DFT results

Task: estimate the ωB97M-V//ωB97X-D3(BJ) result for the gas-phase addition Mo((CH3)3CN)2(N(CH3)2)2 + NH3 → Mo((CH3)3CNH)((CH3)3CN)(N(CH3)2)2(NH2) (remark: not checked against measurements).
Answer: ΔH_rxn at 298 K 28.9 kJ mol⁻¹, reaction Gibbs energy ΔrG at 100 °C and 1 bar 99.6 kJ mol⁻¹, reaction Gibbs energy ΔrG at 200 °C and 1 bar 117.3 kJ mol⁻¹, reaction Gibbs energy ΔrG at 300 °C and 1 bar 134.5 kJ mol⁻¹ and reaction Gibbs energy ΔrG at 400 °C and 1 bar 151.3 kJ mol⁻¹

Task: estimate the r2SCAN result for t-HfO2:Al (P42/nmc) with 6.25% Al on the cation sublattice and 1.56% charge-compensating V_O on the O sublattice (coherent with the (001) plane of the polar phase at -1% biaxial strain, in its own most stable orientation, one SQS supercell (Hf30Al2O63)) (remark: the same calculation in r2SCAN+rVV10 missed its lab check; the tetragonal cell is distorted, and is tetragonal only on average).
Answer: tr(ε^S)/3 (static, relative) 27.7, clamped out-of-plane static dielectric constant with the c axis lying in the film plane 32.8, smallest principal static relative permittivity, strain-clamped 20.0, ε2^S (static, ε1^S ≤ ε2^S ≤ ε3^S, principal values) 29.7 and highest principal static k value at fixed strain 33.4

Task: estimate the r²SCAN+rVV10//rev-vdW-DF2 result for an adlayer of N(CH3)2 on the Al termination of Al3Ta(110) (supercell area of 1.4 nm²) (remark: not checked against measurements; the surface itself rearranges; at best metastable in rev-vdW-DF2; a forced packing, past saturation; may be far too high, as forms that rebuild the surface were set aside).
Answer: adlayer formation energy per adsorbate at 7.2 nm⁻², from CH4(g), NH3(g) and H2(g) 2.32 eV

Q: What does r2SCAN give for calcium-doped wurtzite ZnO (16.7% of cation sites) (stress-free, Zn40Ca8O48 SQS supercell, one configuration, monodomain) (remark: not checked against measurements)?
A: The elastic constant C11 is 185 GPa, the elastic constant C12 is 118 GPa, the elastic constant C13 is 106 GPa, the elastic constant C33 is 158 GPa and the elastic constant C44 is 36 GPa.

Task: estimate the r²SCAN-D4//ωB97X-D3(BJ) result for the gas-phase reaction HF + Si(NH2)(OSiH3)3 → NH3 + SiF(OSiH3)3 (second reactant: a molecular model of an amino group on oxide; surface modeled: silicon oxynitride) (remark: not checked against measurements).
Answer: ΔH_rxn at 298 K -86.1 kJ mol⁻¹

Q: What does r²SCAN on r²SCAN+rVV10 geometries give for the reaction Si-O + H2 → Si-H + H-O of one molecule with one Si-O bond in amorphous SiO2 (at one 1.62 Å bond picked as typical, with the attacked Si bonded to 4 O, and the leaving O to 2 Si at an angle of 139° to the bond) (remark: the same calculation in r2SCAN+rVV10 missed its lab check on reaction energies; a learned potential made the glass)?
A: The product-state energy with the free molecule plus empty glass as the zero of energy (negative = more stable) is 1.61 eV.

Task: estimate the transition-state theory with Eckart tunneling on PBE0-D3(BJ)//ωB97X-D3(BJ) result for the gas-phase oxidative addition of NH3 to Rh(Me-amd)(CO) to give RhH(Me-amd)(NH2)(CO) (Me-amd: N,N'-dimethylacetamidinate) (remark: the same calculation in ωB97M-V missed its lab check on rates; may be far slower at low pressure; the pair may be trapped as a complex).
Answer: log10 k at 100 °C (high-pressure limit, k in cm³ molecule⁻¹ s⁻¹) -14.3, log10 k at 200 °C (high-pressure limit, k in cm³ molecule⁻¹ s⁻¹) -14.2, log10 k at 300 °C (high-pressure limit, k in cm³ molecule⁻¹ s⁻¹) -14.1 and log10 k at 400 °C (high-pressure limit, k in cm³ molecule⁻¹ s⁻¹) -14.0

Q: What does rev-vdW-DF2 give for SiHI3/RhSi(011) (MnP-type, Si-terminated, axes b < a < c) (remark: this method missed its lab check; some starts fell apart, so it may be short-lived)?
A: The E_ads (negative if bound) is -0.88 eV and the E_f [HI(g)/SiH4(g)/H2(g) reference] is -2.89 eV.

Task: estimate the r²SCAN+rVV10//rev-vdW-DF2 result for CH2NCH on Al/Ir-terminated IrAl(110) (remark: the same calculation in rev-vdW-DF2 missed its lab check).
Answer: E_f [CH4(g)/NH3(g)/H2(g) reference] 3.06 eV

Task: estimate the HSE06 on r²SCAN geometries result for an O atom (bonded to 1 In, 1 Ga and 1 Zn at 1.79 to 2.10 Å) in amorphous InGaZnO4 of low density (5.53 g/cm³) (defect-free, quenched sample 8) (remark: such values missed their lab check; a learned potential made the glass).
Answer: C_Q(¹⁷O) 4.34 MHz

Task: estimate the LC-ωPBE-D3(BJ)/SMD//B3LYP-D4 result for rupture of the Ga–As bond of Ga(OH)2(H2O)-AsH2 (a molecular model of GaAs) on attack by acetic acid in water (3 extra explicit H2O, [etchant] = 1 M, incoming ligand coordinates to the metal first) (remark: this method missed its lab check; includes the metal's uptake of water; the metal may hold too few waters).
Answer: Gibbs energy change ΔG for forming the prereaction complex from the separated reactants at 25 °C -8.7 kJ mol⁻¹, Gibbs energy of the first transition state relative to the separated reactants (3 H transfers, 25 °C) 72.0 kJ/mol, Gibbs energy of the first intermediate relative to the separated reactants (with the bond whole and no new group other than water on the metal, 25 °C) 13.5 kJ/mol, ΔG_TS2 (Ga-O bond forming + H transfer, T = 25 °C, relative to the free reactants) 10.6 kJ mol⁻¹, second-intermediate free energy referenced to the free reactants (bond not yet broken, entering group other than water bonded to the metal, 25 °C) 5.0 kJ mol⁻¹ and Gibbs free energy of the product complex relative to the separated reactants at 25 °C -7.6 kJ mol⁻¹

Task: estimate the r2SCAN result for the Si_Hf–Zr_Hf complex in monoclinic HfO2 (charge 0, C1 symmetry, atom: the defect's Si, with 4 O as neighbours) (remark: the structure may be metastable in r2SCAN).
Answer: on-site IFC along the stiffest principal axis (rest of the lattice fixed) 39.9 eV/Å², on-site force constant along the intermediate principal axis (all other atoms fixed) 37.0 eV/Å² and smallest eigenvalue of the on-site force-constant matrix with all other atoms held fixed 25.6 eV/Å²

Task: estimate the r²SCAN+rVV10 result for polar orthorhombic (Pca21) HfO2 with Si on 3.12% of the cation sites and uncompensated vacancies on 1.56% of the O sites (stress-free, one quasi-random Hf31SiO63 cell, single domain, axis 1 the long one and 3 along the polarization as counted from fluorite).
Answer: clamped-ion contribution to the piezoelectric constant e33 0.59 C/m2, ion-relaxation contribution to e33 -2.10 C/m2 and clamped-ion elastic constant C33 453 GPa

Task: estimate the r2SCAN result for an O atom (bonded to 4 In; 2.65 Å from the defect) at interstitial H (charge +1; as a hydroxyl; nearest metals In at 2.5 Å, In at 2.7 Å, In at 2.8 Å, In at 2.8 Å and In at 2.9 Å) in indium zinc oxide (amorphous, 5 In per 1 Zn) (remark: not checked against measurements; a learned potential made the glass; without the cell's charged background, about 0.2 eV higher per unit of positive charge; with the core hole its sign may differ).
Answer: initial-state O 1s core-level binding energy shift relative to the O average in the defect-free film 0.46 eV and O 1s binding energy shift in the initial-state approximation, relative to the same atom without the defect 0.07 eV

Q: What does CCSD(T)//PBE0-D3(BJ) give for the gas-phase reaction Ir(MeCp)(C2H4)2 → Ir(C2H4)2 + MeCp (remark: not checked against measurements)?
A: The enthalpy of bond dissociation at 298 K is 369.3 kJ mol⁻¹.

Task: estimate the r²SCAN ΔSCF result for Sb_Zr in monoclinic ZrO2 (charge -1, atom: O with 3 Zr at 2.12 to 2.20 Å and 1 Sb at 2.60 Å, 2.6 Å from the defect) (remark: such values missed their lab check).
Answer: oxygen 1s core-electron binding energy minus its value at the same site in the defect-free lattice -0.67 eV, O 1s XPS chemical shift vs. the mean of all oxygen sites in the defect-free crystal -0.44 eV, initial-state term of ΔEB(O 1s) (defective minus perfect crystal, same site) -0.52 eV and final-state contribution to the O 1s core-level shift relative to the same site in the perfect crystal -0.15 eV

Q: What does LAK on r²SCAN geometries give for heavily N-doped 4H-SiC (P6_3mc) with 2.08% substitution on the Si sublattice (1.0×10²¹ cm⁻³) (periodically repeated neutral dopants, h site coordinated by 4 C, r2SCAN lattice constants of the pristine host, site symmetry 3m, no SOC) (remark: not checked against measurements; another form is close in energy, and other methods may prefer it; other states lie between the host-like edges)?
A: The computed E_LUMO − E_HOMO of the doped cell over the sampled k-points is 1.286 eV.

Task: estimate the HSE06 on r²SCAN geometries result for a Ga atom (bonded to 5 O; 3.97 Å from the defect) at interstitial H (charge -1; as H on metal; nearest metals Ga at 1.7 Å, Ga at 1.8 Å, Ga at 2.3 Å, Ga at 2.8 Å and In at 3.3 Å) in indium gallium oxide (amorphous, 1 In per 5 Ga) (remark: such values missed their lab check; a learned potential made the glass; usually not the lowest form at this charge).
Answer: NQCC C_Q for Ga-71 -16.1 MHz

Task: estimate the ωB97X-D3(BJ) result for gaseous CoS2 (name: cobalt disulfide) (remark: a ground state's spin is unsure).
Answer: centre-to-ligand Co–S distance 2.133 angstrom and S–Co–S angle 180 deg

Q: What does HSE06 give for an O vacancy near the SiO2/polar-GaN interfaces (1.4 Å from the N-face GaN (000-1) interface (interface 2) into the amorphous SiO2, bonded to 2 Si) (remark: one site in one model; includes a wider rearrangement of the stack; not converged with the cell's size; this method missed its lab check; includes rebonding)?
A: The mass-weighted distortion ΔQ (+2/0) is 17.0 amu^½ Å.

Task: estimate the rev-vdW-DF2 result for the reaction HF* → F* + H* on Al-terminated θ-CuAl2(001) precovered with 10.9 F per nm² (supercell area of 1.46 nm²) (remark: this method missed its lab check on clean surfaces' barriers; the surface itself rearranges; the layer rearranges into a lower form than its reference; the layer has a lower arrangement that the search missed; the barrier may be too high, as the path starts above the reactants' lowest state; counts from the reactant's rearranged layer; the top may be too high, as its layer is in a higher form than the reactant's; the search may have missed a lower arrangement of the layer; may include a further rebuilding of the surface; the saddle is mainly another motion than the bond's breaking).
Answer: forward activation barrier from the adsorbed reactant 0.93 eV

Q: What does HSE06 give for La_Si in zircon-type ZrSiO4?
A: The d_min(La–O), q = -1 is 2.13 angstrom and the La off-site displacement, q = -1 is 0.80 angstrom.

Q: What does r²SCAN+rVV10 give for W_In in InSb-I?
A: The d_min(W–Sb), q = +1 is 2.67 angstrom and the W off-site displacement, q = +1 is 0.08 angstrom.

Task: estimate the r²SCAN+rVV10 result for Fe lattice-matched in-plane to an Au(111) substrate.
Answer: min(ε1, ε2) of the film vs its own bcc (110), tensile positive 1.6 %, ε_max, principal misfit strain referenced to the film's own bcc (110) (tensile positive) 24.4 % and misfit strain εm, fcc (111) reference at equal volume per atom (tensile positive) 14.0 %

Task: estimate the HSE06 on r²SCAN geometries result for the Holt IDB on the (10-10) plane of GaAs (P63mc) (remark: not checked against measurements).
Answer: fault energy per unit area 461 mJ/m²

Task: estimate the LAK on r²SCAN geometries result for an In atom (bonded to 6 O; 3.97 Å from the defect) at interstitial H (charge -1; as H on metal; nearest metals Zn at 1.6 Å, In at 2.0 Å, In at 2.4 Å, Zn at 2.8 Å and Ga at 3.7 Å) in amorphous mixed oxide of indium, gallium and zinc in the atomic proportions 2:1:1 (remark: such values missed their lab check, which had only other elements; a learned potential made the glass; usually not the lowest form at this charge; includes a lasting rearrangement of the glass).
Answer: ¹¹⁵In quadrupole coupling C_Q (eQV_zz/h) -80 MHz

Task: estimate the rev-vdW-DF2 result for *SiF3N(CH3)2 → *N(CH3)2 + *SiF3 on the Si-terminated (110) facet of Mo3Si (remark: not checked against measurements).
Answer: reaction energy relative to isolated adsorbed species, without coadsorbate interactions -0.46 eV

Q: What does HSE06 on r²SCAN+rVV10 geometries give for 1L-MoSe2 on 1L-WSe2 (antiparallel, AbA CbC) (letters run bottom to top, capital letters denote anions, lattice-matched by strain, E_ext = D/ε_0 out of plane, positive upward, no ionic relaxation in the field) (remark: not checked against measurements)?
A: The computed E_CBM − E_VBM at -2 V/nm is 1.464 eV, the computed E_CBM − E_VBM at 0 V/nm is 1.697 eV and the computed E_CBM − E_VBM at 2 V/nm is 1.862 eV.

Q: What does rev-vdW-DF2 give for SiH3SiH2 on the (0001) surface of ruthenium precovered with 11.8 silicon atoms per nm² (supercell area of 1.02 nm²) (remark: this method missed its lab check on clean surfaces; the surface itself rearranges; the layer rearranges into a lower form than its reference; an adsorbate has partly split; an adsorbed state may be short-lived)?
A: The adsorption energy relative to that on the clean surface (positive = destabilized) is 3.48 eV.

Task: estimate the r²SCAN + T-matrix and Boltzmann transport result for W_Ga in β-Ga2O3 (q = +3 defects on Ga(oct) sites at 1E20/cm³, excl. free-carrier scattering, directional avg.) (remark: this method missed its lab check on dopants that give free carriers; the defect's scattering is probably a little low; the change in the bonds probably reaches beyond the atoms calculated; probably a little high, from the phonon mesh).
Answer: lattice thermal conductivity reduction at 300 K 42 % and thermal resistivity increment ΔW (300 K) 39 m K/kW

Task: estimate the ωB97M-V/SMD//B3LYP-D4 result for the aqueous cleavage of the Si-Si bond of Si(SiH3)F2-SiH3 (a cluster model of silicon) by HF (no further explicit waters, etchant at 1 mol/L, direct path with no adduct) (remark: this method missed its lab check).
Answer: Gibbs energy change ΔG for forming the prereaction complex from the separated reactants at 25 °C 21.3 kJ mol⁻¹, Gibbs energy of the transition state relative to the separated reactants (Si-F forms, Si-Si breaks and H transfer, 25 °C) 164.1 kJ/mol and Gibbs free energy of the product complex relative to the separated reactants at 25 °C -132.1 kJ mol⁻¹

Q: What does RPBE//r²SCAN+rVV10 give for the reaction NH3(g) → NH2* + H* (dissociative adsorption) at facing atoms of two dimer rows (bare Si and bare Si) on clean Si(001)-2×1 (2.36 nm² cell) (remark: not checked against measurements; the path was followed in a higher electronic state)?
A: The energy of reaction from isolated reactants to product is -1.38 eV.